DFT results

1. wulfenite (PbMoO<sub>4</sub>): r2SCAN0 bulk modulus 78 GPa [measured: bulk modulus 64 GPa (scheelite type, 298 K, K' fixed at 4)]
2. hexagonal CdS: RPBE highest phonon at Γ with LO-TO splitting 270 cm⁻¹ [measured: zone-centre LO phonon 306.9 cm⁻¹ (wurtzite, single crystal, 77 K, E1, Raman scattering)]
3. gadolinium manganese oxide (GdMnO<sub>3</sub>) (space group #62): rVV10 formation energy -2.82 eV per atom
4. rock-salt TmTe, 4f in valence: LDA+U formation energy -1.64 eV per atom
5. BaFeSi<sub>4</sub>O<sub>10</sub> (space group #130): r2SCAN+rVV10 lattice constant a 7.520 Å, lattice constant c 16.075 Å [measured: a = 7.52, c = 16.08 Å]
6. orthorhombic PdS<sub>2</sub> (space group #61): r²SCAN formation energy -0.34 eV per atom [measured: formation enthalpy -81.2 kJ/mol (298 K)]
7. strontium indium arsenide (SrIn<sub>2</sub>As<sub>2</sub>) (space group #194): PET-OMat, Reuss's bound at 300 K, on a structure that the potential relaxed and DFT didn't bulk modulus 41 GPa
8. Cu3PS4 (space group Pmn21): RPBE formation energy -0.21 eV per atom
9. Li<sub>2</sub>SO<sub>4</sub>·H<sub>2</sub>O (space group #4), at the r2SCAN geometry: an optimally tuned hybrid calculated band gap 10.26 eV
10. NaCl-type LaS: r2SCAN+D4 elastic constant C33 207 GPa, elastic constant C44 23.8 GPa, elastic constant C66 23.8 GPa
11. BaCuB<sub>2</sub>O<sub>5</sub> (space group #5): PBEsol+U (remark: of the electrons alone, at long wavelengths, on the crystal relaxed again in that) refractive index 1.80, birefringence 0.209
12. B1 RbBr: PET-MAD (a learned potential that was trained on r2SCAN), at its own relaxed structure and not DFT's formation energy -2.00 eV per atom [measured: formation enthalpy -389.2 kJ/mol (298 K)]
13. europium selenide (EuSe<sub>2</sub>) (space group #140), structure relaxed with r2SCAN+rVV10: HISS calculated band gap 0.99 eV
14. theta-Fe4Al13 (space group C2/m): PBE+D3 volume 13.9 Å³ per atom
15. CsCl-type LaAg (space group Pm-3m): SCAN lattice constant a 3.799 Å [measured: a = 3.814 Å (CsCl type, polycrystal, 298 K, X-ray diffraction)]
16. antigorite (Mg<sub>48</sub>Si<sub>34</sub>O<sub>85</sub>(OH)<sub>62</sub>): r2SCAN+D3 formation energy -2.48 eV per atom [measured: formation enthalpy -70905 kJ/mol, or -2.5254 eV/atom (antigorite, 298 K, natural sample B, slight iron content, drop solution calorimetry)]
17. trirutile ZnTa<sub>2</sub>O<sub>6</sub>: GGA-PBEsol (remark: of the electrons alone, at long wavelengths) refractive index 2.38, birefringence 0.0793
18. orthorhombic perovskite ScAlO<sub>3</sub>: vdW-DF3-opt2 bulk modulus 217 GPa [measured: bulk modulus 218 GPa (orthorhombic perovskite, 298 K)]
19. rock-salt LiCl (space group Fm-3m), on the r2SCAN structure: QSGW calculated band gap 10.59 eV [measured: band gap 9.5 eV (NaCl structure, approximate value)]
20. C15 TaCo<sub>2</sub> (space group #227): r2SCANh spin moment of Co 1.70 μB
21. cubic BAs: HSE calculated band gap 1.83 eV [measured: band gap 1.82 eV (zincblende)]
22. Dy<sub>4</sub>GaSbS<sub>9</sub> (space group #41), at the r2SCAN geometry: DD-r2SCANH (remark: 4f levels left out) calculated least direct gap 3.45 eV [measured: band gap 2.58 eV (orthorhombic)]
23. cesium gadolinium zinc telluride (CsGdZnTe<sub>3</sub>) (space group #63): vdW-DF3-opt2 (remark: in its own antiferromagnetic order) net magnetic moment 0.00 μB per atom
24. niobium iron antimonide (NbFeSb) (space group #216): LDA formation energy -0.41 eV per atom